Relaxed structures from a DFT study of the reaction Ti(N(CH3)2)3(Cp)* + H* → Ti(N(CH3)2)2(Cp)* + HN(CH3)2* on Si-terminated C54-TiSi2(111) precovered with 13.2 H per nm²

They can include metastable forms and reference structures, such as a clean host or a free molecule. Learned potentials proposed many of the starting structures, and made any amorphous part.

A slab (H24Si64Ti32), relaxed in rev-vdW-DF2 with the first 40 atoms held:
120
Lattice="13.9682 0 0 -5.9337 13.0041 0 0 0 27.5" pbc="T T F"
Si 10.981 0.555 6
Si 1.509 2.181 6
Si 6.006 3.806 6
Si 10.502 5.432 6
Si 1.03 7.057 6
Si 5.526 8.683 6
Si -3.946 10.308 6
Si 0.551 11.934 6
Si 8.08 1.548 6.934
Si -1.392 3.174 6.934
Si 3.104 4.799 6.934
Si 7.601 6.425 6.934
Si -1.871 8.05 6.934
Si 2.625 9.676 6.934
Si 7.122 11.301 6.934
Si -2.35 12.927 6.934
Ti 13.449 0.798 7.256
Ti 3.977 2.423 7.256
Ti 8.473 4.049 7.256
Ti -0.999 5.674 7.256
Ti 3.498 7.3 7.256
Ti 7.994 8.925 7.256
Ti -1.478 10.551 7.256
Ti 3.019 12.176 7.256
Ti 6.051 0.165 8.19
Ti 10.548 1.791 8.19
Ti 1.076 3.416 8.19
Ti 5.572 5.042 8.19
Ti 10.068 6.667 8.19
Ti 0.597 8.293 8.19
Ti 5.093 9.918 8.19
Ti -4.379 11.544 8.19
Si 1.948 1.04 8.512
Si 6.445 2.666 8.512
Si 10.941 4.291 8.512
Si 1.469 5.917 8.512
Si 5.965 7.542 8.512
Si -3.506 9.168 8.512
Si 0.99 10.793 8.512
Si 5.486 12.419 8.512
Si 8.543 0.435 9.413
Si 12.995 2.094 9.422
Si 3.56 3.698 9.417
Si 7.971 5.328 9.415
Si -1.451 6.954 9.443
Si 7.547 10.213 9.419
Si -1.968 11.834 9.414
Si 3.024 8.561 9.471
Si 4.33 1.309 9.702
Si 8.825 2.912 9.742
Si -0.654 4.575 9.733
Si 3.853 6.143 9.688
Si 8.296 7.806 9.694
Si -1.157 9.448 9.721
Si 3.37 11.035 9.721
Si 7.865 12.696 9.716
Si 1.524 2.277 10.548
Si 10.313 5.523 10.466
Si 0.551 12.022 10.519
Si 10.945 0.692 10.607
Si 5.981 3.889 10.616
Si 0.99 7.105 10.578
Si 5.453 8.788 10.576
Si -4.081 10.349 10.754
Ti 6.839 1.502 10.998
Ti 11.31 3.199 11.042
Ti 1.89 4.753 11.026
Ti -3.236 7.968 10.957
Ti 5.837 11.282 11.008
Ti 6.28 6.407 11.076
Ti -3.585 12.861 11.109
Ti 1.273 9.609 11.22
Ti 13.298 0.877 11.948
Ti 3.452 7.323 11.88
Ti 7.761 9.036 11.916
Ti -1.667 10.743 11.893
Ti 3.945 2.479 11.957
Ti 8.397 4.086 11.986
Ti -1.001 5.814 12.03
Ti 2.989 12.179 11.974
Si 4.838 0.213 12.14
Si -0.189 3.366 12.134
Si 9.197 1.662 12.184
Si 4.413 4.909 12.238
Si 8.679 6.775 12.176
Si -1.079 8.401 12.176
Si 3.801 9.823 12.175
Si 8.249 11.564 12.272
H 7.355 5.593 12.45
H 12.023 4.235 12.456
H 2.858 5.66 12.495
H -2.952 11.97 12.644
Si 10.514 5.377 12.795
Si 1.615 1.682 12.874
Si 1.055 7.482 12.929
Si 0.596 11.624 12.854
H 1.161 9.142 13.095
Si 6.272 2.729 13.195
H -0.077 4.576 13.243
Si 5.611 7.927 13.208
H 6.341 9.353 13.184
Si 5.202 12.785 13.181
H 4.326 1.234 13.339
H 11.904 1.178 13.274
H 9.193 2.841 13.294
H -1.396 9.5 13.35
H 2.645 2.797 13.422
H 3.445 10.93 13.351
H 7.783 12.755 13.352
H 7.149 4.02 13.486
H 2.526 7.287 13.598
H 1.847 12.334 13.58
H -2.203 5.894 13.673
H 8.527 8.828 13.774
Si 8.758 10.305 14.207
H 6.493 2.06 14.529
H -3.782 10.302 14.645
H 5.476 12.253 14.57
H 5.823 7.561 14.659
H 7.84 10.509 15.367
